## InTe, 2D sheet, bilayer, parallel stacking, Te over Te
r2SCAN+D3(BJ) results
calculated energy gap: 1.53 eV

## Ti$_2$SrBaO$_6$ (P4mm), (1+1) SL
PBEsol results
calculated energy gap: 1.80 eV
observed: Ba0.5Sr0.5TiO3 (alloy, Pm-3m): optical gap = 3.2 eV (film, spin-coated at 8000 rpm on Si, annealed at 850 C, Tauc plot from reflectance)

## Ba$_2$F$_2$BrCl (P4mm), (1+1) SL
HSE06@PBE results
calculated energy gap: 6.34 eV

## CdHgZn2Se2Te2 (Pmm2), 2 + 2 superlattice
PBE0 results
calculated energy gap: 1.71 eV

## Al$_2$In$_2$AsSb$_3$ (Pmm2)
PBEsol results
remark: doubtful: the gap is so narrow that the bands may be crossed or inverted
calculated energy gap: 0.07 eV

## Al$_2$TeSe, 2D sheet, bilayer, parallel stacking, Se over Te
PBEsol+D3(BJ) results
calculated energy gap: 1.29 eV

## Mo6AlIr (Pm-3), 1 + 1 superlattice
PBE results
calculated energy gap: 0.00 eV

## GaAlP$_2$O$_8$ (C2), (2+2) SL
r2SCAN results
calculated energy gap: 5.74 eV

## VTiMoNbSi$_4$ (Pmm2), (2+2) SL
PBE results
calculated energy gap: 0.00 eV

## IrO$_2$, 2D sheet
LDA results
calculated energy gap: 0.00 eV

## Mo$_2$SSe$_2$Te (Pm)
r2SCAN+D3(BJ) results
calculated energy gap: 0.73 eV

## Al$_2$SbAs (Pmc2$_1$), (1+1) SL
HSE06 results
calculated energy gap: 1.56 eV

## orthorhombic SiS2 (Ibam)
r2SCAN results
calculated energy gap: 2.95 eV

## Al$_2$AsP (P$\bar{4}$m2), (1+1) SL
HSE06 results
calculated energy gap: 1.96 eV

## AlGaAsP (Pm), (1+1) SL
PBEsol results
calculated energy gap: 1.10 eV

## Si$_3$Sn (P3m1)
r2SCAN results
remark: doubtful: the gap is so narrow that the bands may be crossed or inverted
calculated energy gap: 0.14 eV